First-principles data

MoFe2 in P63/mmc, (10-10) facet, 12.0 Å thick by EAM (force field) -> surface energy 2.18 J/m2